First-principles data

[Boltzmann equation in the hybrid HSE06] barium gallium nitride (Ba3GaN3) [P6_3/m]: wave-like tunneling fraction of κL at room temperature from the Boltzmann transport equation with HSE06 = 10.95 %, HSE06 Boltzmann-transport lattice thermal conductivity anisotropy (highest/lowest direction) at room temperature = 1.86, lattice thermal conductivity along the least conductive direction at room temperature (BTE, HSE06) = 1.71 W m⁻¹ K⁻¹, phonon ⟨Γ/ω⟩ at room temperature (HSE06, BTE) = 3.40 %, directionally averaged HSE06 κL at room temperature = 2.2 W m⁻¹ K⁻¹
[DFT (r2SCAN)] ScTi2Pb intermetallic [Cmcm]: bulk elastic modulus = 83 GPa
[Boltzmann equation in r2SCAN+rVV10, with Si's mass set to 121.8] PtSiSb [Pbca], temperature: 300, mass of: Si, mass: 121.8: share of κ_lat due to interband phonon tunnelling at room temperature (r2SCAN, Boltzmann equation, mass substitution on one element) = 0.98 %, four-phonon contribution to the total scattering rate of heat-carrying phonons at room temperature with one element's mass modified (BTE, r2SCAN) = 2.9 %, phonon MFP at 50% κL accumulation at room temperature from the r2SCAN BTE with the atomic mass of one element modified = 107.9 nm, lattice thermal conductivity along the a axis at room temperature from the Boltzmann transport equation in r2SCAN with the atomic mass of one element changed = 13.66 W m⁻¹ K⁻¹, κL along b at room temperature (r2SCAN, phonon BTE, modified mass for one element) = 11.11 W m⁻¹ K⁻¹, κL along c at room temperature (r2SCAN BTE, mass of one atomic species changed) = 9.22 W m⁻¹ K⁻¹
[DFT (r2SCAN)] BeGeAs2 [I-42d], (102) surface: γ_surf = 0.97 J/m²
[G0W0 with spin-orbit coupling] calcium bismuth oxide (Ca4Bi2O9) [P-3c1]: calculated energy band gap = 3.82 eV
[hybrid DFT (HSE06)] lithium bismuth oxide (Li5BiO5) [C2/m]: calculated smallest direct band-gap energy Eg,dir = 3.56 eV
[DFT (r2SCAN)] Ti3GeO8 [I-42m]: mean atomic volume = 9.6 Å³ per atom
[r2SCAN+rVV10] behierite (TaBO4): density = 8.05 g/cm^3, decomposition energy (negative if stable) = -89 meV/atom, cohesive energy = 7.33 eV atom⁻¹ [experiment: density 7.86 g/cm³ (behierite)]
[DFT (r2SCAN)] Ba3LaO4 [C2/m]: minimum over directions of the phonon-limited resistivity ρ at room temperature (r2SCAN, with SOC correction if any) = 30.73 uOhm cm
[hybrid DFT (HSE06)] Mg3CdS4 [Pmn21]: calculated energy band gap = 3.89 eV
[Boltzmann equation in r2SCAN] Ba3Co2O9 [R-3c]: r2SCAN BTE coherent share of κ_lat at room temperature = 7.97 %, average relative linewidth ⟨Γ/ω⟩ at room temperature from the r2SCAN phonon Boltzmann equation = 2.23 %
[hybrid DFT (HSE06)] Sb2Cl7F3 [C2]: smallest HSE06 direct gap between the first and second conduction bands near the band edge (up to 5 eV) = 0.75 eV, HSE06 limited electron DOS mass = 0.797 m_e
[r2SCAN+rVV10] silver bismuth telluride (Ag3BiTe4) [C2/m]: magnetic moment per atom = 0.00 μB per atom
[r2SCAN+U+rVV10] MoCl3 [P63/mcm]: shear modulus μ = 6 GPa, E = 15 GPa
[r2SCAN+rVV10] lithium gadolinium chloride (LiGdCl4) [I4_1/a]: Λ50 at room temperature (phonon BTE, r2SCAN) = 23.2 nm, four-phonon (4ph) share of scattering among the phonons responsible for heat transport at room temperature from the Peierls–Boltzmann equation in r2SCAN = 9.5 %
[DFT (PBEsol)] ScTi2Al5 intermetallic [P4/mmm], (112) surface: γ_surf = 1.60 J/m²